DFT results

According to r2SCAN+D3(BJ)-ATM, Sn on the P site (SnP) (next to 2 Al and 2 B) in Al3BP3As (space group Pmm2, no. 25) (on 1 of 12 sublattice sites) (remark: doubtful: it includes the strain energy of another functional's geometry) has a substitution energy of 2.07 eV.
According to r²SCAN, a neutral N-site vacancy (VN) in SnHf4AsN2 (space group P-6m2, no. 187) (32 atoms per supercell) (remark: doubtful) has a density of states within about 0.4 eV of the Fermi level of 0.394 states/eV per atom.
According to HSE, AuMgBa2 (110) (space group P4/mmm, no. 123) (thickness t = 5.7 Å) has a density of states within about 0.2 eV of the Fermi level of 0.896 states/eV per atom.
According to HSE, the (11-20) surface of Hf4SbAsP2 (space group P-6m2) (7.4 Å film) has a calculated band gap of 0.00 eV.
At the GGA-PBEsol level, Co on the Fe site (Co_Fe) (8-fold site) in Fe4VTi3 (space group P4/mmm, no. 123) (on 1 of 16 sublattice sites) shows a density of states within about 0.4 eV of the Fermi level of 0.857 states/eV per atom, a spin polarisation near the Fermi level of 25.94 %, a net spin moment of the cell of 3.361 μB and a largest spin moment on one atom of 0.660 μB.
At the r²SCAN level, Rh5Sc2B2Ge (space group P4/mbm, no. 127) shows a lattice constant a of 9.140 Å and a lattice constant c of 3.146 Å.
At the rev-vdW-DF2 level, the (11-20) surface of HfZrSbAs (space group P-3m1) (5.8 Å film) (remark: doubtful: it includes the strain energy of another functional's geometry) shows a surface energy of 1.60 J/m2.
At the PET-OMAD-S (machine-learned potential) level, CaSr5 (space group P-62m, no. 189) shows a shear modulus (Hill average) of 6.46 GPa, a Young's modulus (Hill average) of 16.55 GPa, an elastic constant C11 of 21.19 GPa, an elastic constant C12 of 11.47 GPa, an elastic constant C13 of 4.74 GPa and an elastic constant C33 of 28.67 GPa.
According to DFT-LDA, CrCu2Se4 (space group I-42m, no. 121) (remark: doubtful: the gap is so narrow that the bands may be crossed or inverted) has a calculated band gap of 0.06 eV.
At the rVV10 level, ScSiSe3 (space group R-3, no. 148) shows a volume of 24.8 Å³/atom.
At the HSE12 level, Br substituting for O (2-fold site) in YC3O6H3 (space group R3m) (1 in 12) shows a calculated widest gap near the Fermi level of 3.041 eV, a calculated gap between filled and empty levels of 2.813 eV, a net spin moment of the cell of 1 μB and a largest spin moment on one atom of 0.191 μB.
According to r²SCAN, SnZn2Se2S2 (space group P2, no. 3) has a mean electron effective mass of 0.19 m_e.
According to GGA-PBEsol, Ta substituting for Os in ZnOsF6 (space group R-3) (1 in 4) has a density of states within about 0.4 eV of the Fermi level of 0.386 states/eV per atom, a spin polarisation near the Fermi level of -92.47 %, a net spin moment of the cell of 5 μB and a largest spin moment on one atom of 0.973 μB.
According to MACE-MPA-0 (machine-learned potential), Sn3Ca12SiO4 (space group P4/mmm, no. 123) has a shear modulus (Hill average) of 43.86 GPa, a Young's modulus (Hill average) of 105.8 GPa, a highest zone-centre vibration of the computed cell of 338.5 cm⁻¹, a Poisson's ratio (Hill average) of 0.206, a longitudinal speed of sound in a polycrystal of 5.910 km/s and a transverse speed of sound in a polycrystal of 3.598 km/s.
At the r²SCAN level, a neutral Ga self-interstitial (Ga_i) in GaCo2Hf (space group P6_3/mmc, no. 194) (32 atoms per supercell) (remark: doubtful) shows a spin polarisation near the Fermi level of -12.19 % and a largest spin moment on one atom of 1.413 μB.
At the HSE level, OsScGe (10-10) (space group P-62m, no. 189) (thickness t = 12.0 Å) (remark: doubtful) shows a work function of 4.20 eV.
According to SCAN+rVV10, scandium(III) telluride (0001) (space group R-3c, no. 167) (thickness t = 9.9 Å) has an ionization energy of 5.61 eV.
At the MACE-MPA-0 (machine-learned potential) level, rhombohedral trinickel diselenide (10-10) (space group R32, no. 155) (thickness t = 8.6 Å) shows a surface energy of 0.85 J/m2.
According to PET-OMat-S (machine-learned potential), Sc3Hf5P8 (space group R-3m) has a shear modulus (Hill average) of 74.37 GPa, a Young's modulus (Hill average) of 186.0 GPa, an elastic constant C11 of 218.4 GPa, an elastic constant C12 of 62.90 GPa, an elastic constant C13 of 90.82 GPa and an elastic constant C33 of 190.9 GPa.
At the DFT-LDA level, In on the Ga site (InGa) (site 2 of 2) in Al3Ga4P7 (space group Imm2, no. 44) (on 1 of 8 sublattice sites) (remark: doubtful: it includes the strain energy of another functional's geometry) shows a substitution energy of 0.42 eV.
At the PET-MAD-S 1.6 (machine-learned potential) level, Pt4CuAg3Bi8 (space group P-3m1) shows an elastic Debye temperature of 156.3 K.
At the r²SCAN level, Sn2Pb3Se5 (010) (space group Immm, no. 71) (thickness t = 9.1 Å) shows an electron affinity of 3.61 eV.
At the rVV10 level, Te on the Se site (TeSe) in Pb4S3Se (space group Pmmm, no. 47) (on 1 of 4 sublattice sites) shows a lattice constant a of 4.314 Å, a lattice constant b of 6.117 Å, a lattice constant c of 8.641 Å, a mean distance from the doped site to its 6 nearest neighbours of 3.160 Å and a change in volume per atom of 1.218 %.
According to DFT-LDA, Rh7Ir2 (11-20) (space group P-31m, no. 162) (thickness t = 4.6 Å) (remark: doubtful: it includes the strain energy of another functional's geometry) has a surface energy of 3.21 J/m2.
According to r²SCAN, VLiSi2O6 clinopyroxene (001) (space group C2/c, no. 15) (thickness t = 9.9 Å) has a calculated band gap of 0.34 eV.
According to vdW-DF3-opt1, the (001) surface of YZrGe (space group I4/mmm) (7.9 Å film) (remark: doubtful: it includes the strain energy of another functional's geometry) has a surface energy of 1.04 J/m2.
At the SCAN+rVV10 level, ZnCaSrP2 (space group Cmc2_1, no. 36) (remark: doubtful: it includes the strain energy of another functional's geometry) shows a formation energy of -1.14 eV/atom.
According to DFT-LDA, neutral Hg on the Te site (HgTe) (site 5 of 5) in HgCd4Te5 (space group Cm, no. 8) (relative to the pure elements, supercell of 30 atoms) (remark: doubtful: it includes the strain energy of another functional's geometry) has a formation energy of 2.13 eV.
According to r²SCAN, a neutral He interstitial (He_i) in potassium hexafluoroiridate(IV) (space group P-3m1, no. 164) (27 atoms per supercell) has a largest spin moment on one atom of 0.604 μB.
At the r²SCAN level, Se on the O site (SeO) in zinc aluminate spinel (space group Fd-3m, no. 227) (on 1 of 16 sublattice sites) shows a substitution energy of 6.56 eV.
According to GAM, the (010) surface of RhCu5Al6 (space group Cmmm) (18.9 Å film) (remark: doubtful: it includes the strain energy of another functional's geometry) has a surface energy of 1.53 J/m2.
According to vdW-DF2, a 2D sheet of CoSb2O3Br2 (remark: not the ground state) has an ionization energy of 5.86 eV.